Compound, Space group, Theory, Electron band mass [m0]
Fr5O6At, No. 12, r2SCAN+rVV10, 0.45